| formula | system | method | remark | shortest bond length Hf-O [Å] | longest bond length Hf-O [Å] | bond length Hf-N [Å] | bond length Hf-O (to the adsorbate) [Å] |
|---|---|---|---|---|---|---|---|
| aminated monoclinic HfO2(001), with 3.8 bridging NH2 and 3.8 bridging OH per nm² | surface Hf atom (bonded to 5 O and N, and to O of the adsorbate; 1.2 Å below the adsorbate-free surface's top heavy atom) beside intact adsorbed HCOOH, coverage 0.95 per nm² | r²SCAN+rVV10 | the surface is metastable, as it has a lower form; at best metastable, as a reacted form is lower | 1.98 | 2.24 | 2.22 | 2.38 |